formula  case  functional  remark  result
a single Pt adatom on Cu(100) under 1.5% of biaxial tension  -  transition-state theory on r²SCAN+rVV10  not checked against measurements; the prefactor is assumed, and may be tenfold off  exchange rate per path with a surface atom at 25 °C 37 s⁻¹; exchange rate per path with a surface atom at 100 °C 5600 s⁻¹; exchange rate per path with a surface atom at 250 °C 1.7e+06 s⁻¹; exchange rate per path with a surface atom at 400 °C 4.1e+07 s⁻¹
amorphous Al2O3 surface with OH at an areal density of 7.2 nm⁻²  surface Al atom (bonded to 5 O, and to F of the adsorbate; 1.9 Å below the adsorbate-free surface's top heavy atom) beside intact adsorbed XeF2, surface coverage 0.90 nm⁻²  r²SCAN ΔSCF on r²SCAN+rVV10 geometries  its lab check passed, but had no case like this; one small patch, and a learned potential made the glass; the surface is metastable, as it has a lower form; at best metastable, as a reacted form is lower  aluminum 2p3/2 core-electron binding energy shift (ΔCEBE) from the same level in the substrate 0.88 eV; initial-state component of the Al 2p3/2 binding energy shift with respect to the substrate line 0.71 eV; core-hole screening contribution to the Al 2p3/2 BE shift relative to the substrate signal 0.17 eV